Simulation summary

Task: estimate the r²SCAN result for La3AgSnS7 [P63] (temperature: 900, carriers: electrons, doping: 19).
Answer: ratio of the best axis's peak power factor with electrons at 900 K by AMSET to the worst axis's at that doping 5.3, peak figure of merit with electrons at 900 K for an assumed lattice 0.28, electrons' deformation potential 1.8 eV and electronic permittivity, as AMSET was given it 6.9

Task: estimate the r²SCAN result for Lu2UO6 [P321] (temperature: 900, carriers: electrons, doping: 19).
Answer: ratio of the best axis's peak power factor with electrons at 900 K by AMSET to the worst axis's at that doping 255.6, peak figure of merit with electrons at 900 K for an assumed lattice 0.03, electrons' deformation potential 0.7 eV, electronic permittivity, as AMSET was given it 4.4, static permittivity, as AMSET was given it 14.0 and polar phonon's effective energy 60 meV